Simulation summary

At the r²SCAN level, tetragonal FeNiRh$_2$ (I4/mmm) shows a largest local spin moment inside an integration sphere of 3.28 μ_B. According to r2SCAN+rVV10, UZr2S6 (P-31m) has an electron DOS effective mass of 8.7 mₑ, an effective density of states at the conduction band edge at room temperature of 6.5e+20 cm⁻³, a CB1–CB2 separation within the CBM spin channel of 0.12 eV, a m$_h$ of 0.97 mₑ, a m*$_{DOS}$,h of 2.1 mₑ and a N$_v$ at room temperature of 7.7e+19 cm⁻³. According to r²SCAN, orthorhombic HfNiRhPt (Pmmm) has an imaginary dielectric function ε$_2$ (interband only) at 3 eV of 27 and an imaginary dielectric function ε$_2$ (interband only) at 5 eV of 9.1. According to r²SCAN, RaSr3Pb2 (Pmc21) has a Sr–Pb nearest-neighbor distance of 3.34 Å and a Ra–Pb nearest-neighbor distance of 3.67 Å. According to r²SCAN, tetragonal ZrCrPt$_{14}$ (P4/mmm) has a N(E$_F$) of 1.14 per eV per atom. At the r2SCAN+rVV10 level, 2H-chromium diselenide shows an energy above the convex hull of 153 meV atom⁻¹, an atomisation energy per atom of 3.59 eV per atom and a mass density of 5.72 g/cm³. At the r²SCAN level, BaAu2Sn2 (I4/mmm) shows a partial DOS of Ba 5d states at E$_F$ per eV and Ba atom of 0.43, a partial DOS of Au 5d states at E$_F$ per eV and Au atom of 0.10, a partial DOS of Sn 5s states at E$_F$ per eV and Sn atom of 0.080 and a partial DOS of Sn 5p states at E$_F$ per eV and Sn atom of 0.47. At the r2SCAN+rVV10 level, triclinic C$_{13}$H$_{18}$N$_2$O$_2$S (P$\bar{1}$) shows a hole band mass in a direction inclined at 2° to [001] of 4.2 mₑ and a hole effective mass along a direction 17° from [110] of 9.6 mₑ.